Ca4CoHf5Ti5SbO28 [#1] by the Bethe-Salpeter equation (on r2SCAN's bands) -> BSE-calculated electron–hole binding energy of the lowest-lying spin-singlet exciton 2.091 eV, splitting between the lowest singlet and the first non-dark singlet 1764 meV, energy of the lowest singlet exciton relative to the lowest triplet 681.7 meV
Ba2SbF7 [#14], gap: G0W0 by the Bethe-Salpeter equation (on r2SCAN's bands) -> BSE-calculated electron–hole binding energy of the lowest-lying spin-singlet exciton 1.407 eV, first bright exciton energy above S1 0.000 meV, splitting between the lowest singlet and the first non-dark singlet 0.000 meV, total oscillator strength per unit volume of the lowest-energy bright exciton 0.58 per nm³, lowest bright exciton oscillator strength for optimally polarised light 1.7 per nm³, energy of the lowest singlet exciton relative to the lowest triplet 1223.6 meV
Ca2Ti2SnO8 [#12], gap: G0W0 by the Bethe-Salpeter equation (on r2SCAN's bands) -> BSE-calculated electron–hole binding energy of the lowest-lying spin-singlet exciton 1.298 eV, first bright exciton energy above S1 151 meV, splitting between the lowest singlet and the first non-dark singlet 19 meV, total oscillator strength per unit volume of the lowest-energy bright exciton 0.44 per nm³, lowest bright exciton oscillator strength for optimally polarised light 1.3 per nm³, energy of the lowest singlet exciton relative to the lowest triplet 81.5 meV
(NH4)2K10NaZn6RhF28 [P1] by the Bethe-Salpeter equation (on r2SCAN's bands) -> BSE-calculated electron–hole binding energy of the lowest-lying spin-singlet exciton 4.266 eV, energy of the lowest singlet exciton relative to the lowest triplet 595.9 meV, splitting between the lowest singlet and the first non-dark singlet 3639 meV
C12H11BNF3 [#1] by the Bethe-Salpeter equation (on r2SCAN's bands) -> BSE-calculated electron–hole binding energy of the lowest-lying spin-singlet exciton 1.324 eV, first bright exciton energy above S1 0.000 meV, splitting between the lowest singlet and the first non-dark singlet 0.000 meV, total oscillator strength per unit volume of the lowest-energy bright exciton 0.77 per nm³, lowest bright exciton oscillator strength for optimally polarised light 2.3 per nm³, energy of the lowest singlet exciton relative to the lowest triplet 1644.6 meV
BaV2O6 [Pbam] by the Bethe-Salpeter equation (on r2SCAN's bands) -> BSE-calculated electron–hole binding energy of the lowest-lying spin-singlet exciton 0.872 eV, first bright exciton energy above S1 393 meV, splitting between the lowest singlet and the first non-dark singlet 71 meV, total oscillator strength per unit volume of the lowest-energy bright exciton 1.01 per nm³, lowest bright exciton oscillator strength for optimally polarised light 3.0 per nm³, energy of the lowest singlet exciton relative to the lowest triplet 46.9 meV
Al2RhTa3O6F12 [#147] by the Bethe-Salpeter equation (on r2SCAN's bands) -> BSE-calculated electron–hole binding energy of the lowest-lying spin-singlet exciton 4.417 eV, energy of the lowest singlet exciton relative to the lowest triplet 622.1 meV, splitting between the lowest singlet and the first non-dark singlet 3496 meV
mercuric sulfate [#31] by the Bethe-Salpeter equation (on r2SCAN's bands) -> BSE-calculated electron–hole binding energy of the lowest-lying spin-singlet exciton 0.424 eV, splitting between the lowest singlet and the first non-dark singlet 367 meV, energy of the lowest singlet exciton relative to the lowest triplet 62.5 meV
Ca2HBr2F [P-4m2] by the Bethe-Salpeter equation (on r2SCAN's bands) -> BSE-calculated electron–hole binding energy of the lowest-lying spin-singlet exciton 0.687 eV, first bright exciton energy above S1 0.000 meV, splitting between the lowest singlet and the first non-dark singlet 0.000 meV, total oscillator strength per unit volume of the lowest-energy bright exciton 3.80 per nm³, lowest bright exciton oscillator strength for optimally polarised light 11.4 per nm³, energy of the lowest singlet exciton relative to the lowest triplet 378.4 meV
B25C6N25 [#6] by the Bethe-Salpeter equation (on r2SCAN's bands) -> BSE-calculated electron–hole binding energy of the lowest-lying spin-singlet exciton 0.717 eV, first bright exciton energy above S1 0.000 meV, splitting between the lowest singlet and the first non-dark singlet 0.000 meV, total oscillator strength per unit volume of the lowest-energy bright exciton 2.25 per nm³, lowest bright exciton oscillator strength for optimally polarised light 6.7 per nm³, energy of the lowest singlet exciton relative to the lowest triplet 284.1 meV
Li4FeH6 [R-3c] by the Bethe-Salpeter equation (on r2SCAN's bands) -> BSE-calculated electron–hole binding energy of the lowest-lying spin-singlet exciton 1.147 eV, splitting between the lowest singlet and the first non-dark singlet 860 meV, energy of the lowest singlet exciton relative to the lowest triplet 431.9 meV
Rb6PdGe4Cl24 [#12] by the Bethe-Salpeter equation (on r2SCAN's bands) -> BSE-calculated electron–hole binding energy of the lowest-lying spin-singlet exciton 2.388 eV, splitting between the lowest singlet and the first non-dark singlet 1972 meV, energy of the lowest singlet exciton relative to the lowest triplet 547.1 meV
Li3CuO2F2 [#12] by the Bethe-Salpeter equation (on r2SCAN's bands) -> BSE-calculated electron–hole binding energy of the lowest-lying spin-singlet exciton 1.736 eV, energy of the lowest singlet exciton relative to the lowest triplet 578.4 meV, lowest bright exciton oscillator strength for optimally polarised light 0.4 per nm³, total oscillator strength per unit volume of the lowest-energy bright exciton 0.13 per nm³, splitting between the lowest singlet and the first non-dark singlet 1012 meV, first bright exciton energy above S1 1072 meV
ordered Hf0.25Ti0.75O2 [#2] by the Bethe-Salpeter equation (on r2SCAN's bands) -> BSE-calculated electron–hole binding energy of the lowest-lying spin-singlet exciton 0.506 eV, energy of the lowest singlet exciton relative to the lowest triplet 50.2 meV, lowest bright exciton oscillator strength for optimally polarised light 2.0 per nm³, total oscillator strength per unit volume of the lowest-energy bright exciton 0.67 per nm³, splitting between the lowest singlet and the first non-dark singlet 0.000 meV, energy of the first bright exciton relative to the lowest singlet 0.000 meV
C8H10BN [#4] by the Bethe-Salpeter equation (on r2SCAN's bands) -> BSE-calculated electron–hole binding energy of the lowest-lying spin-singlet exciton 1.138 eV, first bright exciton energy above S1 0.000 meV, splitting between the lowest singlet and the first non-dark singlet 0.000 meV, total oscillator strength per unit volume of the lowest-energy bright exciton 0.55 per nm³, lowest bright exciton oscillator strength for optimally polarised light 1.7 per nm³, energy of the lowest singlet exciton relative to the lowest triplet 1335.5 meV
BaScInWO6 [F-43m] by the Bethe-Salpeter equation (on r2SCAN's bands) -> BSE-calculated electron–hole binding energy of the lowest-lying spin-singlet exciton 0.292 eV, energy of the lowest singlet exciton relative to the lowest triplet 112.6 meV, lowest bright exciton oscillator strength for optimally polarised light 0.4 per nm³, total oscillator strength per unit volume of the lowest-energy bright exciton 0.43 per nm³, splitting between the lowest singlet and the first non-dark singlet 136 meV, energy of the first bright exciton relative to the lowest singlet 136 meV
BC20BrF14 [#2] by the Bethe-Salpeter equation (on r2SCAN's bands) -> BSE-calculated electron–hole binding energy of the lowest-lying spin-singlet exciton 1.636 eV, energy of the lowest singlet exciton relative to the lowest triplet 766.7 meV, lowest bright exciton oscillator strength for optimally polarised light 0.5 per nm³, total oscillator strength per unit volume of the lowest-energy bright exciton 0.15 per nm³, splitting between the lowest singlet and the first non-dark singlet 0.000 meV, first bright exciton energy above S1 0.000 meV
alpha-tellurium dioxide [#92] by the Bethe-Salpeter equation (on r2SCAN's bands) -> BSE-calculated electron–hole binding energy of the lowest-lying spin-singlet exciton 0.500 eV, first bright exciton energy above S1 134 meV, splitting between the lowest singlet and the first non-dark singlet 134 meV, total oscillator strength per unit volume of the lowest-energy bright exciton 0.52 per nm³, lowest bright exciton oscillator strength for optimally polarised light 0.8 per nm³, energy of the lowest singlet exciton relative to the lowest triplet 251.0 meV
Ra4Ba4PtHf7O24 [#215] by the Bethe-Salpeter equation (on r2SCAN's bands) -> BSE-calculated electron–hole binding energy of the lowest-lying spin-singlet exciton 1.218 eV, energy of the lowest singlet exciton relative to the lowest triplet 375.0 meV
SbAs9Cl26 [P1] by the Bethe-Salpeter equation (on r2SCAN's bands) -> BSE-calculated electron–hole binding energy of the lowest-lying spin-singlet exciton 1.345 eV, splitting between the lowest singlet and the first non-dark singlet 419 meV, energy of the lowest singlet exciton relative to the lowest triplet 1365.5 meV
neodymium tantalate [#13] by the Bethe-Salpeter equation (on r2SCAN's bands) -> BSE-calculated electron–hole binding energy of the lowest-lying spin-singlet exciton 1.188 eV, first bright exciton energy above S1 472 meV, splitting between the lowest singlet and the first non-dark singlet 0.000 meV, total oscillator strength per unit volume of the lowest-energy bright exciton 1.24 per nm³, lowest bright exciton oscillator strength for optimally polarised light 3.7 per nm³, energy of the lowest singlet exciton relative to the lowest triplet 174.5 meV
CsCl3 [#194] by the Bethe-Salpeter equation (on r2SCAN's bands) -> BSE-calculated electron–hole binding energy of the lowest-lying spin-singlet exciton 1.839 eV, energy of the lowest singlet exciton relative to the lowest triplet 562.5 meV, lowest bright exciton oscillator strength for optimally polarised light 40.7 per nm³, total oscillator strength per unit volume of the lowest-energy bright exciton 13.58 per nm³, splitting between the lowest singlet and the first non-dark singlet 1081 meV, first bright exciton energy above S1 1141 meV
KBaYWO6 [P42/mmc] by the Bethe-Salpeter equation (on r2SCAN's bands) -> BSE-calculated electron–hole binding energy of the lowest-lying spin-singlet exciton 0.803 eV, first bright exciton energy above S1 721 meV, splitting between the lowest singlet and the first non-dark singlet 617 meV, total oscillator strength per unit volume of the lowest-energy bright exciton 0.36 per nm³, lowest bright exciton oscillator strength for optimally polarised light 1.1 per nm³, energy of the lowest singlet exciton relative to the lowest triplet 249.9 meV
KNa2CoV2O8 [#147] by the Bethe-Salpeter equation (on r2SCAN's bands) -> BSE-calculated electron–hole binding energy of the lowest-lying spin-singlet exciton 1.749 eV, first bright exciton energy above S1 1090 meV, splitting between the lowest singlet and the first non-dark singlet 1090 meV, total oscillator strength per unit volume of the lowest-energy bright exciton 0.48 per nm³, lowest bright exciton oscillator strength for optimally polarised light 0.7 per nm³, energy of the lowest singlet exciton relative to the lowest triplet 634.9 meV